DFT results

crystal & space group & case & method & energy difference ΔE with respect to the unstrained lattice [meV atom⁻¹] & mean in-plane normal stress in the tension-positive convention [GPa] \\
\hline
La6 Mo1 O12 & R$\bar{3}$, no. 148 & (10$\bar{1}$0) plane strained biaxially by -0.75% & MACE-MPA-0 (machine-learned potential) & 1.038 & -1.377 \\
Be1 Cd1 Ge1 O1 S3 & P1, no. 1 & (010) plane strained biaxially by +2% & PBEsol & 4.771 & 2.044 \\
As1 In6 N1 P4 & R3, no. 146 & (0001) plane strained biaxially by -1% & r2SCAN & 2.332 & -1.578 \\
TlTeS & P1 & +0.75% biaxial strain in the (001) plane & r2SCAN & 0.245 & 0.151 \\